* orthorhombic S3Sc2 (space group Fddd, orthorhombic): DFT-HSE06 onset of strong absorption (10 per μm) 3.100 eV, reflectance at 589 nm 23.38 %, refractive index at 589 nm 2.873, extinction coefficient at 589 nm 0.000, refractive index at 193 nm 2.131, extinction coefficient at 193 nm 1.745
* TaS2 (space group R-3m), +2% uniaxial strain along [0001]: r²SCAN+D3(BJ) mean transverse strain -0.073 %
* keatite (O2Si), [001]–[110] shear strain: +2.4%: DFT-r2SCAN (remark: doubtful) hole mass (harmonic mean over directions) 3.313 m_e
* triclinic Co4FeNi12Pt (space group P-1, triclinic), under uniaxial strain of +2% in the [100] direction: DFT-HSE06 net magnetic moment 1.16 μB per atom